Calculated properties

Task: estimate the GGA-PBEsol result for MgCuO2 (Pmc21).
Answer: density 4.287 g cm⁻³, mean nearest-neighbour (NN) spacing 1.953 angstrom, lattice parameter a 3.312 angstrom, unit-cell edge length b 5.565 angstrom, lattice parameter c 5.037 angstrom and mean distance between the copper site and the 4 closest atoms 1.958 angstrom

Task: estimate the GGA-PBEsol result for Li2SrTaNbO7 (Cmcm).
Answer: density 5.745 g cm⁻³, mean nearest-neighbour (NN) spacing 2.026 angstrom, lattice parameter a 5.583 angstrom, unit-cell edge length b 18.08 angstrom and lattice parameter c 5.582 angstrom

Q: What does GGA-PBEsol give for ordered Cd0.5Hg0.5Se (P3m1)?
A: The density is 6.822 g cm⁻³, the mean nearest-neighbour (NN) spacing is 2.647 angstrom, the lattice parameter a is 4.329 angstrom, the lattice parameter c is 7.062 angstrom and the mean distance between the selenium site and the 4 closest atoms is 2.650 angstrom.

Q: What does GGA-PBEsol give for Al5Co2MnPtIr (Pm)?
A: The density is 9.276 g cm⁻³, the mean nearest-neighbour (NN) spacing is 2.487 angstrom, the lattice parameter a is 6.512 angstrom, the unit-cell edge length b is 2.927 angstrom, the lattice parameter c is 6.528 angstrom and the conventional unit-cell parameter β is 90.02 deg.

Task: estimate the GGA-PBE result for NaCuAlS3 (Imm2).
Answer: density 3.183 g cm⁻³, mean nearest-neighbour (NN) spacing 2.336 angstrom, lattice parameter a 3.501 angstrom, unit-cell edge length b 4.593 angstrom, lattice parameter c 13.61 angstrom and mean distance between the aluminum site and the 7 closest atoms 2.673 angstrom

Task: estimate the PBE+D3(BJ) result for NbMoS2Se2 (P3m1).
Answer: density 5.934 g cm⁻³, mean nearest-neighbour (NN) spacing 2.474 angstrom, lattice parameter a 3.286 angstrom, lattice parameter c 12.30 angstrom and mean distance between the molybdenum site and the 6 closest atoms 2.478 angstrom

Q: What does GGA-PBEsol give for K6CO (P-6m2)?
A: The density is 1.850 g cm⁻³, the mean nearest-neighbour (NN) spacing is 2.838 angstrom, the lattice parameter a is 5.530 angstrom, the lattice parameter c is 8.898 angstrom and the mean distance between the oxygen site and the 5 closest atoms is 2.988 angstrom.

Task: estimate the PBE+D3(BJ) result for HfTiVTe6 (P3m1).
Answer: density 7.516 g cm⁻³, mean nearest-neighbour (NN) spacing 2.768 angstrom, lattice parameter a 3.731 angstrom, lattice parameter c 19.11 angstrom and mean distance between the titanium site and the 6 closest atoms 2.753 angstrom

Task: estimate the r²SCAN result for GaSc2B3Sb6 (P3m1).
Answer: density 5.540 g cm⁻³, mean nearest-neighbour (NN) spacing 2.429 angstrom, lattice parameter a 3.716 angstrom, lattice parameter c 23.13 angstrom and mean distance between the scandium site and the 4 closest atoms 2.937 angstrom

Task: estimate the r²SCAN result for TaHf2N3 (Cm).
Answer: density 13.96 g cm⁻³, mean nearest-neighbour (NN) spacing 2.236 angstrom, lattice parameter a 7.794 angstrom, unit-cell edge length b 3.027 angstrom, lattice parameter c 6.011 angstrom and conventional unit-cell parameter β 103.4 deg

Task: estimate the GGA-PBEsol result for Co2PdSi6 (P-3m1).
Answer: density 5.377 g cm⁻³, mean nearest-neighbour (NN) spacing 2.290 angstrom, lattice parameter a 3.820 angstrom, lattice parameter c 9.601 angstrom and mean distance between the palladium site and the 8 closest atoms 2.465 angstrom

Task: estimate the r²SCAN result for Ta3Nb5C8 (P3m1).
Answer: density 9.893 g cm⁻³, mean nearest-neighbour (NN) spacing 2.269 angstrom, lattice parameter a 3.055 angstrom, lattice parameter c 22.92 angstrom and mean distance between the carbon site and the 6 closest atoms 2.272 angstrom

Task: estimate the GGA-PBEsol result for Ca3SrNb2O9 (P-3m1).
Answer: density 4.006 g cm⁻³, mean nearest-neighbour (NN) spacing 2.078 angstrom, lattice parameter a 5.635 angstrom, lattice parameter c 8.102 angstrom and average first-shell bond length around the Ca site 2.734 angstrom

Q: What does GGA-PBE give for ReO3-type aluminum fluoride (started as R32)?
A: The density is 2.892 g cm⁻³, the mean nearest-neighbour (NN) spacing is 1.820 angstrom, the lattice parameter a is 3.640 angstrom and the shortest Al nearest-neighbor distance is 1.820 angstrom.
Experimentally, AlF3 (R-3c) has a density of 3.197 g/cm³ (293 K).

Task: estimate the GGA-PBEsol result for PbGeSSe (R3m).
Answer: density 6.896 g cm⁻³, mean nearest-neighbour (NN) spacing 2.776 angstrom, lattice parameter a 4.024 angstrom, lattice parameter c 20.14 angstrom and mean distance between the germanium site and the 6 closest atoms 2.765 angstrom

Task: estimate the GGA-PBEsol result for CaZn2CdO4 (Pm).
Answer: density 5.292 g cm⁻³, mean nearest-neighbour (NN) spacing 2.035 angstrom, lattice parameter a 4.910 angstrom, unit-cell edge length b 3.521 angstrom, lattice parameter c 6.302 angstrom and conventional unit-cell parameter β 90.03 deg

Task: estimate the LDA result for KLaZr2O6 (Pmm2).
Answer: density 5.529 g cm⁻³, mean nearest-neighbour (NN) spacing 2.166 angstrom, lattice parameter a 4.060 angstrom, unit-cell edge length b 8.249 angstrom, lattice parameter c 4.093 angstrom and mean distance between the zirconium site and the 6 closest atoms 2.063 angstrom

Q: What does GGA-PBE give for RbF (Pm-3m)?
A: The density is 4.207 g cm⁻³, the mean nearest-neighbour (NN) spacing is 2.992 angstrom, the lattice parameter a is 3.455 angstrom and the shortest Rb nearest-neighbor distance is 2.992 angstrom.
Experimentally, RbF (rock salt, Fm-3m) has a density of 3.843 g/cm³ (polycrystal).

Q: What does PBE+D3(BJ) give for SnSiS2Se2 (P2/m)?
A: The density is 4.621 g cm⁻³, the mean nearest-neighbour (NN) spacing is 2.430 angstrom, the lattice parameter a is 5.999 angstrom, the unit-cell edge length b is 3.578 angstrom, the lattice parameter c is 6.178 angstrom and the conventional unit-cell parameter β is 91.80 deg.

Q: What does GGA-PBEsol give for ordered In0.8Al0.2P0.2Sb0.8 (P4mm) (at 8 GPa)?
A: The density is 7.754 g cm⁻³, the mean nearest-neighbour (NN) spacing is 2.981 angstrom, the smallest first-neighbour distance of aluminum is 2.914 angstrom, the longest Al–neighbour distance in the first coordination sphere is 3.427 angstrom and the (V − V0)/V0 is -16.75 %.

Task: estimate the GGA-PBEsol result for face-centered cubic iridium.
Answer: density 22.67 g cm⁻³, mean nearest-neighbour (NN) spacing 2.710 angstrom, lattice parameter a 3.833 angstrom and mean distance between the iridium site and the 12 closest atoms 2.710 angstrom
Experiment gives it a density of 22.65 g/cm³ (fcc, 0 K) and a = 3.839 Å (293 K).

Q: What does GGA-PBEsol give for Sr2NbSnO6 (P4/mmm)?
A: The density is 5.991 g cm⁻³, the mean nearest-neighbour (NN) spacing is 2.186 angstrom, the lattice parameter a is 4.052 angstrom, the lattice parameter c is 8.150 angstrom and the mean distance between the niobium site and the 6 closest atoms is 2.017 angstrom.

Q: What does PBE+D3(BJ) give for ZrTeSe (P3m1)?
A: The density is 6.280 g cm⁻³, the mean nearest-neighbour (NN) spacing is 2.745 angstrom, the lattice parameter a is 3.791 angstrom, the lattice parameter c is 6.325 angstrom and the mean distance between the zirconium site and the 6 closest atoms is 2.783 angstrom.

Q: What does GGA-PBEsol give for LiNiZn2 (Fm-3m)?
A: The density is 6.751 g cm⁻³, the mean nearest-neighbour (NN) spacing is 2.503 angstrom, the lattice parameter a is 5.781 angstrom and the mean distance between the lithium site and the 8 closest atoms is 2.503 angstrom.

Q: What does PBE+D3(BJ) give for HfMo2ReS8 (P3m1)?
A: The density is 6.178 g cm⁻³, the mean nearest-neighbour (NN) spacing is 2.433 angstrom, the lattice parameter a is 3.256 angstrom, the lattice parameter c is 23.80 angstrom and the mean distance between the hafnium site and the 6 closest atoms is 2.496 angstrom.

Q: What does GGA-PBE give for GaAl2NP2 (I-4m2)?
A: The density is 3.300 g cm⁻³, the mean nearest-neighbour (NN) spacing is 2.177 angstrom, the lattice parameter a is 3.664 angstrom, the lattice parameter c is 14.96 angstrom and the mean distance between the gallium site and the 4 closest atoms is 2.324 angstrom.

Task: estimate the r2SCAN+D3(BJ) result for magnesium iodide (P42/nmc).
Answer: density 3.832 g cm⁻³, mean nearest-neighbour (NN) spacing 2.740 angstrom, lattice parameter a 4.336 angstrom, lattice parameter c 12.82 angstrom and mean distance between the magnesium site and the 4 closest atoms 2.740 angstrom
When MgI2 (hexagonal, P-3m1) is measured, the density is 4.43 g/cm³.

Q: What does GGA-PBE give for dinickel germanide (Pnma)?
A: The density is 8.762 g cm⁻³, the mean nearest-neighbour (NN) spacing is 2.392 angstrom, the lattice parameter a is 5.160 angstrom, the unit-cell edge length b is 3.833 angstrom, the lattice parameter c is 7.282 angstrom and the mean distance between the nickel site and the 13 closest atoms is 2.626 angstrom.

Task: estimate the r²SCAN result for ThO2 (Fm-3m) (+2% biaxial strain in the (001) plane).
Answer: density 9.702 g cm⁻³, mean nearest-neighbour (NN) spacing 2.449 angstrom, smallest first-neighbour distance of thorium 2.449 angstrom, longest Th–neighbour distance in the first coordination sphere 2.449 angstrom and ε⊥ (normal to the (001) plane) -1.165 %
Measurements on unstrained ThO2 (face-centred cubic, Fm-3m) find a density of 10 g/cm³.

Task: estimate the GGA-PBEsol result for strontium hydride fluoride (F-43m) (+0.75% biaxial strain in the (001) plane).
Answer: density 3.682 g cm⁻³, mean nearest-neighbour (NN) spacing 2.508 angstrom, smallest first-neighbour distance of strontium 2.508 angstrom, longest Sr–neighbour distance in the first coordination sphere 2.508 angstrom and ε⊥ (normal to the (001) plane) -0.511 %

Q: What does GGA-PBE give for TaSi2 (I4/mmm)?
A: The density is 8.889 g cm⁻³, the mean nearest-neighbour (NN) spacing is 2.689 angstrom, the lattice parameter a is 3.286 angstrom, the lattice parameter c is 8.206 angstrom and the mean distance between the tantalum site and the 10 closest atoms is 2.707 angstrom.
In experiments on TaSi2 (C40, P6222), the density is 9.1 g/cm³.

Task: estimate the GGA-PBE result for V6CoNi (Pm-3).
Answer: density 6.967 g cm⁻³, mean nearest-neighbour (NN) spacing 2.389 angstrom, lattice parameter a 4.655 angstrom and mean distance between the cobalt site and the 12 closest atoms 2.600 angstrom